Computed values

Compound; Space group; System; Theory; Remark; Result
barium niobium oxide (Ba5Nb2O10); #20; interstitial O (O_i); DFT (r2SCAN); -; "O binding energy (one added atom) 0.87 eV; relaxation volume Ω_rel of an interstitial oxygen atom 2.8 Å³; change in total magnetic moment of the cell on adding one O atom 0.00 μB"
strontium zinc silicide (SrZnSi); #194; -; DFT (r2SCAN); -; V/N 23.8 Å³/atom
SrAlGeH; R-3m; -; r2SCAN+rVV10; -; formation energy -0.54 eV per atom
cubic BN doped with beryllium to a concentration of 10^19.2 cm⁻³ and annealed at 575 °C after growth at 1700 °C, anion share 1 and a hydrogen pressure of 10^−3.5 bar; -; -; VASP (PBEsol); "hydrogen from H2 or its compound with the anion, whichever gives it the lower chemical potential; in holes, at the solubility limit"; base-10 logarithm of the doping limit per cm³ 19.92